Simulation summary

K3Tl3MnBr8 (R-3m) was studied in HSE06 hybrid DFT, where its calculated least direct gap equals 4.31 eV and its calculated band gap with spin-orbit coupling equals 4.01 eV.

Within r2SCAN meta-GGA, Ti8C4N (R-3m) is found to have a bulk modulus of 184 GPa.

C14H13CoNO7 (P-1) was studied in r2SCAN+rVV10, where its elastic constant (C11) equals 32.4 GPa, its elastic constant (C12) equals 13.4 GPa, its elastic constant (C13) equals 22.2 GPa, its elastic constant (C22) equals 32.1 GPa, its elastic constant (C23) equals 5.8 GPa and its elastic constant (C33) equals 56.1 GPa.

Within r2SCAN meta-GGA, Rh1 Sn2 Sr1 (Cmcm) is found to have an elastic constant (C44) of 29.3 GPa, an elastic constant (C55) of 59.3 GPa and an elastic constant (C66) of 25.5 GPa.

ordered SI0.5Cl0.5 (P-1) was studied in r2SCAN+rVV10, where its nearest neighbours (S–S) equals 1.89 Å and its nearest neighbours (I–Cl) equals 2.57 Å.

La2 O7 Th2 (P-4m2) was studied in r2SCAN shifted to the HSE06 gap, where its refractive index at long wavelengths equals 2.02, its electronic permittivity equals 4.09, its refractive index at 589 nm equals 2.06, its birefringence at long wavelengths equals 0.020, its birefringence at 589 nm equals 0.023 and its Abbe number equals 37.

Within r2SCAN meta-GGA, Ga2 Mn1 Ti2 (P4/mbm) is found to have a site moments (Ti) of -0.62 μB, a site moments (Mn) of 3.52 μB and a site moments (Ga) of -0.04 μB.

Li2 Mn1 Np1 S4 (P2/m) was studied in r2SCAN meta-GGA, where its net magnetic moment equals 0.00 μB per atom.

K4CeAc3O8 (R-3m) was studied in r2SCAN+U, where its net magnetic moment equals 0.06 μB per atom.

Within r2SCAN meta-GGA, Ag1 S4 Sr1 Te2 (I-42m) is found to have a reflectance (450 nm) of 38 %, a reflectance (550 nm) of 46 %, a reflectance (633 nm) of 48 % and a reflectance (650 nm) of 49 %.

The 151Eu nuclear gamma resonance (NGR) spectrum of E-type Eu2Si2O7 (Pnma) was studied in r2SCAN meta-GGA, where its isomer shift against EuF3 (Eu) equals 1.5 mm/s.

Ga1 Pd2 Sc3 (P4/mmm) was studied in r2SCAN meta-GGA, where its volume equals 18.2 Å³ per atom.

Ga2 In2 Mg1 Sr1 (P-3m1) was studied in r2SCAN meta-GGA, where its electrons per atom (filled shells, Ga 4p) equals 2.5 and its band centre from the Fermi level (filled shells, Ga 4p) equals -2.79 eV.

Sc2ZrCo4Ge4 (Immm) was studied in r2SCAN meta-GGA, where its mean Bader basin volume (Sc) equals 10.6 Å³, its mean Bader basin volume (Zr) equals 14.8 Å³, its mean Bader basin volume (Co) equals 13.6 Å³ and its mean Bader basin volume (Ge) equals 18.9 Å³.

C7H10NO5P (P-1) was studied in r2SCAN+rVV10, where its energy above hull equals 163 meV/atom, its cohesive energy equals 4.81 eV/atom and its density equals 1.73 g/cm³.

Li2Ag2TiS4 (I-42m) was studied in HSE06 hybrid DFT, where its calculated band gap equals 2.44 eV.